Within r2SCAN, the (101) surface of chalcopyrite LiInSe2 in I-42d is found to have a surface energy of 0.5 J m⁻².